{"formula": "bare Pd(111)", "case": "surface Pd atom (bonded to H and 9 Pd; level with the adsorbate-free surface's top heavy atom; one of 3 alike) beside adsorbed atomic H, coverage 0.95 per nm²", "xc": "PBEsol ΔSCF on r²SCAN+rVV10 geometries", "Pd 3d5/2 BE (vs. E_F, one-point calibration to experiment) [eV]": 335.00, "XPS chemical shift of Pd 3d5/2 from the substrate component [eV]": -0.08}